BaMg3La2 [No. 123] by r2SCAN -> atomic volume 34.7 Å3/atom
BaCdBiF [P4/nmm] by SevenNet-l3i5+D3(BJ) (machine-learned potential) -> atomic volume 26.9 Å3/atom
Ru3Co [No. 194] by vdW-DF3-opt1 -> atomic volume 12.6 Å3/atom
CdHg2Se3 [No. 9] by Stillinger-Weber (force field) -> atomic volume 28.0 Å3/atom
SiSn [No. 95] by r2SCAN -> atomic volume 26.9 Å3/atom
Sc2TiRh3 [No. 123] by MACE-MPA-0 (machine-learned potential) -> atomic volume 16.2 Å3/atom
Zn2SbPI2 [No. 6] by PBEsol+D3 -> atomic volume 29.3 Å3/atom
Ba2Sn3O8 [C2/m] by r2SCAN -> atomic volume 16.2 Å3/atom
Pb3ZrTiSnO9 [No. 8] by LAK -> atomic volume 14.1 Å3/atom
Ca2MnBr6 [No. 12] by r²SCAN+rVV10 -> atomic volume 30.3 Å3/atom
Ba4V2Se5S3 [No. 1] by PET-OMat-S (machine-learned potential) -> atomic volume 30.5 Å3/atom
Rh7Ni [No. 71] by r2SCAN -> atomic volume 13.5 Å3/atom
Cd3Zn2S3Se2 [No. 44] by r2SCAN -> atomic volume 24.2 Å3/atom
Nb2RuSi2 [No. 127] by PBEsol -> atomic volume 14.9 Å3/atom
LaSbP2 [No. 8] by PBEsol -> atomic volume 23.5 Å3/atom
CaPt2GaSn [P4/nmm] by PBEsol -> atomic volume 20.0 Å3/atom
YRuSi [No. 129] by PBEsol -> atomic volume 18.7 Å3/atom
CsNa2TaSeS3 [No. 8] by MACE-MPA-0 (machine-learned potential) -> atomic volume 31.7 Å3/atom
Sr2LaYO8 [No. 8] by optB88-vdW -> atomic volume 15.5 Å3/atom
MgCd3SeTe3 [No. 6] by r2SCAN -> atomic volume 33.1 Å3/atom
MgGe2I6 [C2/m] by r²SCAN+rVV10 -> atomic volume 35.3 Å3/atom
MgZn4S4Se [No. 44] by PBEsol -> atomic volume 20.5 Å3/atom
Hf2SiGe [No. 123] by AM05 -> atomic volume 18.9 Å3/atom
Cu2Sn3 [No. 194] by PET-OMat-S (machine-learned potential) -> atomic volume 21.2 Å3/atom
YTaN2O [No. 26] by PBEsol -> atomic volume 12.1 Å3/atom
Ca4S3 [No. 166] by r2SCAN -> atomic volume 26.0 Å3/atom
Zr6InBi [No. 200] by r2SCAN -> atomic volume 22.8 Å3/atom
CaGa2SiN4 [I-42m] by PET-OMat-S (machine-learned potential) -> atomic volume 12.1 Å3/atom
Hf3MoC3N [No. 38] by PET-OMat-S (machine-learned potential) -> atomic volume 11.8 Å3/atom
VMo2O8 [No. 164] by r²SCAN+rVV10 -> atomic volume 14.4 Å3/atom
HfIrSn [F-43m] by PBEsol -> atomic volume 20.8 Å3/atom
MgCdHg3O5 [Cm] by MACE-MPA-0 (machine-learned potential) -> atomic volume 14.1 Å3/atom